First-principles data

At the transition-state theory on rev-vdW-DF2//r²SCAN+rVV10 level, bis(cyclopentadienyl)ruthenium adsorbed on hydroxylated (0001) face of hexagonal wurtzite ZnO with OH in bridging positions at 5.6 groups per nm² (in-plane cell area 1.08 nm²) (remark: not checked against measurements; the polar slab has an unscreened field) shows a Arrhenius activation energy of molecular desorption (250 °C) of 0.47 eV, a log10 of the rate constant of molecular desorption in s⁻¹ (150 °C) of 10.5, a log10 of the rate constant of molecular desorption in s⁻¹ (250 °C) of 11.6, a log10 of the rate constant of molecular desorption in s⁻¹ (350 °C) of 12.3 and a log10 of the rate constant of molecular desorption in s⁻¹ (450 °C) of 12.8.